Calculated properties

NH4VHCl2 [No. 11] by r2SCAN+rVV10 → net magnetization 0.00 μ_B/atom